Computed values

Formula & Space group & Case & Functional & Result \\
\hline
K2VO(P2O7) & P4bm & - & r2SCAN+U & theoretical band gap 2.61 eV \\
Cs2AgF6 & I4/mmm & no spin & r2SCAN+rVV10 & volume 19.6 Å³ per atom \\
Ti2Si & I4/mcm, tetragonal & - & DFT-PBE & net moment 0.00 μB per atom \\
cubic NiSrO3 & - & - & DFT (r2SCAN) & energy of formation -1.74 eV per atom \\